Simulation summary

optB88-vdW//rev-vdW-DF2 gives the cyclo-CH(O)CHCHCHCHCH adsorption structure on Mo(321) (remark: the same calculation in rev-vdW-DF2 missed its lab check) a formation energy referenced to gas-phase H₂O, CH₄ and H₂ of 3.69 eV.

r2SCAN+rVV10 predicts that a free-standing (101) film of 8 cation layers cut from polar orthorhombic (Pca21) HfO2 (polar axis c, with 1 × (O replaced by N on the positive face and O replaced by F on the negative face) per 36 Å² cell) (remark: not checked against measurements; the k-mesh can miss a band edge) has an IP of the P+ surface of 6.43 eV, an E_vac − E_VBM at the negative polar surface of 7.16 eV, an electron affinity of the positive polar surface of 2.38 eV, an electron affinity of the negative polar surface of 3.10 eV and a calculated band gap Eg (counting any surface states) of 4.0 eV.

r2SCAN-D4//ωB97X-D3(BJ) predicts that the gas-phase dissociative ionization e⁻ + AuF3 → AuF2 + F⁺ + 2 e⁻ (remark: not checked against measurements) has a thermochemical reaction threshold ΔE(0 K) of 19.36 eV.

DFT-r2SCAN gives the 12 O atoms (those within 4 Å of the defect) at an O vacancy (charge 0; the missing O was bonded to 1 In, 1 Ga and 1 Zn; nearest metals In at 1.4 Å, Zn at 1.9 Å, Zn at 2.7 Å, Ga at 3.1 Å and In at 3.4 Å) in amorphous phase of In-Ga-Zn-O with 4:2:3 cation stoichiometry (remark: not checked against measurements; a learned potential made the glass) an average initial-state O 1s BE shift vs. the same atoms in the defect-free cell of -0.17 eV.

rev-vdW-DF2 gives HCl adsorbed on Si-terminated CoSi2(111) precovered with 2.0 Co(Cp) per nm² (lateral cell area: 1.49 nm²) (remark: this method missed its lab check on clean surfaces; the clean surface's cell may differ in width) a weakening of adsorption relative to the clean surface (positive if weaker) of -0.38 eV.

rev-vdW-DF2 gives O2 adsorbed on Ru(0001) precovered with 2.0 CH2CHCHCH2 per nm² (1.02 nm² cell) (remark: an adsorbed state may be short-lived) a closest O(ads)–Ru(surf) contact of 1.97 Å and an O–O bond distance in the adsorbate of 1.44 Å.

DFT-HSE06 predicts that W on Al's site in AlSb (F-43m) has an E_ZPL (electron capture, initial charge +1) of 0.99 eV.

ωB97X-D3(BJ) predicts that the transition state of the gas-phase silylation BCl3 + Si2H6 → BCl2SiH3 + SiH3Cl (singlet path) has a forming Si–Cl bond length of 2.57 Å and a Mayer bond order of the forming Si-Cl bond of 0.33.

HSE06+rVV10 on r2SCAN+rVV10 geometries gives one Mg atom on a perfect GaSe monolayer without a substrate (initial adsorption site, periodic layer of 64 atoms per supercell) a HOMO energy referenced to vacuum at the atom-bearing face of -4.84 eV and an ε_LUMO relative to E_vac on the atom's side of -3.35 eV.

ωB97M-V/C-PCM//B3LYP-D4 gives the aqueous cleavage of the Si-O bond of Si(OH)3-OSiH3 (a cluster model of SiO2) by HF with H3PO4 (3 further explicit waters, etchant at 1 mol/L, its parts already together, associative path) (remark: this method missed its lab check) a ΔG of the reactant complex vs. separated reactants (25 °C) of 27.8 kJ mol⁻¹, a ΔG_TS1 relative to the sum of the isolated reactants (Si–F bond making, T = 25 °C) of 58.6 kJ mol⁻¹, a ΔG of the first intermediate (adduct) vs. separated reactants at 25 °C of 36.1 kJ mol⁻¹, a Gibbs free energy change from the separated reactants to the second intermediate, an adduct, at 25 °C of 47.4 kJ mol⁻¹ and a Gibbs free energy change from the separated reactants to the product complex at 25 °C of 32.3 kJ mol⁻¹.

r2SCAN on r2SCAN+rVV10 geometries gives a C atom (bonded to 3 H and C) of intact adsorbed MeCHO on amorphous Al2O3 with 7.2 OH per nm² (coverage 0.90 per nm²) (remark: one small patch, and a learned potential made the glass; the surface is metastable, as it has a lower form; at best metastable, as a reacted form is lower) a Bader effective charge of carbon in the ground state of -0.05 e.

r2SCAN-D4//ωB97X-D3(BJ) predicts that the gas-phase ion-pair formation e⁻ + InMePh → InPh⁺ + CH3⁻ + e⁻ (remark: not checked against measurements) has a thermochemical reaction threshold ΔE(0 K) of 8.31 eV.

DFT-PBEsol predicts that wurtzite GaN with B on 16.7% of the cation sites ((0001) film at +1% biaxial strain, one quasi-random Ga40B8N48 cell) (remark: not checked against measurements) has a lattice constant a of 3.105 Å and a c lattice parameter of 5.002 Å.

HSE06 on r2SCAN+rVV10 geometries gives antipolar orthorhombic Pbca HfO₂ with cation fractions of 3.12% indium and 3.12% niobium (cell and ions relaxed to zero stress, single Hf₃₀InNbO₆₄ SQS cell) (remark: not checked against measurements) a highest occupied energy level vs. that of the polar Pca2_1 polymorph, aligned on the anions of -0.12 eV and a CBM position referenced to the CBM of the polar Pca21 phase, using anion alignment of -0.03 eV.

PBEsol + defect scattering theory predicts that a Bᵢ center in W (Im-3m) (remark: spin-orbit coupling would change it) has a Δρ0/c in the dilute limit of 6.25 μΩ cm per at.%.

r2SCAN+rVV10 predicts that the reaction Si-O + H2 → Si-H + H-O of one molecule with one Si-O bond in a-SiO₂ (1 OH per 6 Si, Si₃₆O₇₅H₆ supercell) (precursor state, intact molecule beside a representative 1.62 Å bond in a 131° Si–O–Si bridge, target Si bound to 4 O, departing O to 2 Si) (remark: the glass is a bond-switching model) has a QTAIM charge of the attacked Si center of 3.27 e, a leaving O Bader charge of -1.63 e, a net atomic charge of the molecule's attacking H from Bader analysis of 0.01 e and a Bader charge on the transferred H atom of -0.01 e.

DFT-r2SCAN predicts that a vacancy of Si in Si2N2O (Cmc21) (net spin 1 μB at charge -1 and 0 μB at charge -2, in a metastable form at charge -1) (remark: one charge is never the lowest (negative U); this method missed its lab check) has a (-1/-2) thermodynamic transition level above the valence band edge of 1.60 eV and a (-1/-2) thermodynamic transition level below the conduction band edge of 4.03 eV.

RPBE on rescaled r2SCAN geometries predicts that VSi₂ (P6₂22) (remark: not checked against measurements) has a bulk Sharvin conductance per unit area in the [2-1-10] direction at 300 K of 0.417 ×10¹⁵ S/m².

HSE06 ΔSCF on r2SCAN+rVV10 geometries predicts that a Cl atom (in ClH2Si; bonded to Si) of reacted SiH2Cl2 (split into ClH2Si (on Ge) and Cl (on Ge)) on bare Ge(100) in the p(2×2) buckled-dimer reconstruction (adsorbed at an areal density of 0.78/nm²) (remark: its lab check passed, but had no case like this; other products may be lower) has a Cl 2p3/2 core-electron binding energy (CEBE) from the adsorbate-free substrate's vacuum level on a scale anchored to one measured line of 204.34 eV.

rev-vdW-DF2//r2SCAN+rVV10 predicts that the reaction N-H* + MoO2Cl2 → N-MoO2Cl* + HCl at a full inhibitor layer of 1,2-ethanedithiol (bound by ethanedithiol + NH2* → C2H5S2* + NH3; 3.4 per nm²), less one molecule per cell, on amorphous Si3N4 with 4.3 NH2 and 4.3 NH per nm² (1.16 nm² cell) (remark: not checked against measurements; its edge-sharing tetrahedra may be unusually reactive; one patch of a glass that a learned potential made; the reference layer relaxed to a lower form; the slab has a lower form) has an E(adsorbed products) − E(separated reactants) of -0.20 eV and a ΔE, separated reactants → separated products of 0.15 eV.

ωB97M-V/C-PCM//B3LYP-D4 predicts that the scission of the Si-N bond of Si(NH₂)₂(OH)-NHSiH₃ (a Si3N4 model cluster) by OH⁻ in aqueous solution (3 additional explicit H₂O, etchant at 1 mol L⁻¹, alternative pathway (associative) rather than the lowest found) (remark: this method missed its lab check; ωB97M-V's Si-N barriers are far below those from measured etch rates) has a largest free energy barrier at 25 °C measured from the reactants or any preceding minimum of 78.8 kJ mol⁻¹.

LAK on r2SCAN geometries gives heavily doped GaAs (F-43m) with 3.7% substitution of As by Te ([Te] = 8.1×10²⁰ cm⁻³) (regularly spaced neutral dopants, constrained to the pristine r2SCAN cell, no SO coupling) (remark: not checked against measurements) a Fermi level relative to the conduction band minimum in the rigid-band model of the undoped host with the same number of electrons of 0.620 eV and a Fermi-level DOS of the undoped crystal in the rigid-band approximation (RBA) at the same electron density n of 5.5e+21 per eV per cm³.

rev-vdW-DF2 gives NH₃ on Rh(111) in the presence of preadsorbed EtCp (1.9 ligands/nm²) (lateral cell area: 1.57 nm²) (remark: this method missed its lab check on clean surfaces) an adsorption energy E_ads (negative = bound) of -0.70 eV.

rev-vdW-DF2 with HSE06 band edges gives Al on Li's site in ferroelectric LiNbO3 (R3c) (with the pure elements as reservoirs) (remark: not checked against measurements) a defect formation energy with EF halfway between the VBM and CBM of -3.15 eV and an equilibrium charge state for a mid-gap Fermi level of 2 e.